## amorphous InGaZnO_x (In/Ga/Zn molar ratio 1/2/1), O atom (neighbours Ga at 1.91 Å (which has 4 O), Ga at 1.92 Å (4 O), In at 2.28 Å (5 O), In at 2.38 Å (6 O)), melt-quench model no. 5, without defects, 1 eV smearing, energy calibration from the experimental ZnO peak position
r2SCAN with half a core hole results
remark: such values missed their lab check; a learned potential made the glass
oxygen K-edge photoabsorption onset (defined by σ reaching 0.25 Mb): 532.32 eV
spectral centroid Ec of the oxygen K-edge absorption in the range 528 to 548 eV: 538.86 eV
energy position of peak 1 of 4 in the O K-edge X-ray absorption near-edge structure: 533.9 eV
O K-edge absorption peak energy (2nd of 4 peaks): 536.5 eV
energy of the 3rd of 4 absorption maxima at the oxygen K edge: 538.7 eV
4th peak energy in O K-XANES (of 4 peaks): 545.8 eV

## HfO4Zr in Pc, no. 7, W substitutional on Hf next to a H interstitial defect, total magnetization (μB): 2 for q = -1, 1 for q = -2, metastable minimum for q = -2
DD-r2SCAN + one-dimensional multiphonon theory with HSE06 coupling results
remark: such values missed their lab check badly, and real capture can be far faster
direct NMP electron capture cross section, 300 K, charge state -1: 3.3e-16 cm²

## reaction Ni(iPr-amd)2(g) + 5 Al(CH3CH(CH2)CH3)3(g) → NiAl3(s) + 2 Al(CH3CH(CH2)CH3)2(iPr-amd)(g) + 11 CH3C(CH2)CH3(g) + 11/2 H2(g), iPr-amd: N,N'-diisopropylacetamidinate
RPBE//rev-vdW-DF2 results
remark: this method missed its lab check, putting depositions too far uphill
ΔEel for the reaction: -0.31 eV
reaction free energy at 200 °C with each gas at 1 bar: -10.47 eV
reaction free energy at 300 °C with each gas at 1 bar: -12.26 eV
reaction free energy at 400 °C with each gas at 1 bar: -14.05 eV

## S at the Σ7 (0001) twist grain boundary in hcp Ru, substituting on the most compressed Ru site, one solute atom per 1.33 nm²
DFT (r2SCAN) results
remark: this method missed its lab check
segregation energy relative to a substitutional site in bulk Ru (negative = favorable segregation): -0.37 eV

## Ru(C6H6) adsorbed on Ru/Si-terminated CsCl-type RuSi(110) precovered with 14.4 Si per nm², 0.97 nm² cell
rev-vdW-DF2 results
remark: the surface itself rearranges
net Bader charge of the adsorbate: -0.41 e
work function shift upon adsorption: -0.75 eV
maximum harmonic vibrational wavenumber of the adsorbate: 3108 cm⁻¹

## thermal ALD of CuAl2 on Al/Cu-terminated θ-CuAl2(101) from Cu(P(CH3)3)Cp, then AlH(CH3)2, doses: 10 Pa for 2 s then 100 Pa for 10 s, with 5 s purges
a mean-field microkinetic model on r2SCAN+rVV10//rev-vdW-DF2 (worse than guessing on published processes) results
remark: this model missed its lab check; the precursor already loosens a ligand as it lands; the model has no sink for the precursor's carbon, so any that stays limits growth; saturation is unsure, as dense layers rebuild the surface; unlimited, CVD-like growth from an endless supply of gas, off the film's composition, with solid C favoured; the amount may depend on the film's assumed reach; the co-reactant alone keeps depositing its own metal
net Al GPC at 100 °C: 2400 atoms/nm²
net Cu GPC at 100 °C: 32 atoms/nm²
net Al GPC at 200 °C: 130000 atoms/nm²
net Cu GPC at 200 °C: 35 atoms/nm²
net Al GPC at 300 °C: 1.1e+06 atoms/nm²
net Cu GPC at 300 °C: 40 atoms/nm²

## fluorine interstitial (F_i) in a-In-Ga-Zn-O with In:Ga:Zn = 2:1:2
HISS results
remark: a learned potential made the glass; not checked against measurements; a lower hop is often missed; one hop doesn't show how mobile it is
SD of the lowest hop barrier over sites, F hopping at charge -1: 0.53 eV

## AlN, Os substitutional on Al, charge -2, spin 3/2, about C3v symmetry, nucleus: N with 3 Al at 1.82 Å and 1 Os at 2.10 Å, 2.1 Å from the atom with the most spin
hybrid DFT (HSE06) results
a_iso(¹⁴N): 0.07 MHz
¹⁴N anisotropic hyperfine constant b (A∥ = a + 2b): -0.88 MHz
e²Qq/h (¹⁴N): 1.67 MHz
EFG asymmetry parameter η: 0.00
atomic spin population (Voronoi partitioning): 0.099 electrons
site-projected net spin of p character (PAW sphere): 0.025 electrons

## amorphous Ga2O3, Ga atom (bonded to 4 O; 3.76 Å from the defect) at an O vacancy holding two H (charge 0; as two H on metals; the missing O was bonded to 3 Ga; nearest metals Ga at 1.8 Å, Ga at 1.9 Å, Ga at 2.0 Å, Ga at 2.8 Å and Ga at 3.2 Å)
HSE06 on r2SCAN geometries results
remark: such values missed their lab check; a learned potential made the glass
gallium-71 quadrupolar coupling C_Q: 17.1 MHz

## borophosphosilicate glass (Si28B6P4O75, B:P:Si = 3:2:14), reaction P-O + HCl → P-Cl + H-O of one molecule with one P-O bond, at one 1.56 Å bond between the attacked P (bonded to 4 O) and the leaving O (bonded to 1 P and 1 Si, bond angle 134°), selected for its low transition state
PBE0-D3(BJ) on r2SCAN+rVV10 geometries results
remark: the glass is a bond-switching model
theoretical supercell bandgap at the Γ point prior to insertion of the molecule: 7.73 eV
theoretical supercell band gap at Γ with the unreacted molecule nearby: 7.14 eV
theoretical Γ–Γ gap of the periodic cell in the product configuration: 7.68 eV

## sublimation 1/2 Al2(hmds)2(Me)2(NH2)2(s) → AlC7H23N2Si2(g), molecular crystal, P21/c symmetry, primitive-cell Z = 2, hypothetical structure with the Ga analogue as template
rev-vdW-DF2 results
remark: this method missed its lab check on differences between like compounds
zero-point contribution to ΔH_sub: -9.9 kJ/mol

## amorphous BN (sp²-bonded) containing one interstitial Ni atom, averaged over the lowest-energy site in each cell
r2SCAN+rVV10 on r2SCAN geometries results
remark: not checked against measurements; the glass is a bond-switching model
(+1/0) CTL above the VBM: 1.06 eV

## elementary step H2* → 2H* on Rh(111) in the presence of 4.0 CHC* per nm², 1.01 nm² surface supercell
RPBE//rev-vdW-DF2 results
remark: the surface itself rearranges; the top lies below the separated reactants or products
reverse reaction barrier with respect to separately adsorbed products: 0.79 eV
transition-state level on the energy profile, with the gas-phase reactant as zero: -0.03 eV
change in apparent activation energy relative to the clean surface, both measured from the gas phase: 0.16 eV

## one adsorbed V atom on an Zn(0001) substrate
r2SCAN+rVV10 results
remark: this method missed its lab check on metal adatoms
adsorption energy referenced to the isolated gas-phase atom (negative if bound): -2.035 eV

## BN in F-43m, no. 216, C substitutional on B next to a Si substitutional on B, charge state 0
DFT (r2SCAN) results
Bader charge of one N atom 1.3 Å from the defect center: -1.88 e
average Bader charge of 2 N atoms 2.0 Å from the defect center (lower-valued of 2 types at that distance): -2.26 e
N Bader charge averaged over 2 atoms of the type with the higher signed value among 2 types 2.0 Å from the defect center: -1.84 e
avg. Bader charge (2 B sites, 2.1 Å from defect center): 2.21 e
Bader charge of one N atom 2.5 Å from the defect center: -2.19 e
Bader charge of one N atom 2.6 Å from the defect center: -2.24 e

## tin-doped Hf0.5Zr0.5O2 in the polar Pca2_1 phase, Sn on 6.25% of cation sites, (111) film, -2% biaxial strain, one Hf15Zr15Sn2O64 SQS
HSE06 on r2SCAN+rVV10 geometries results
remark: not checked against measurements
theoretical VBM–CBM gap (counting any defect levels): 5.53 eV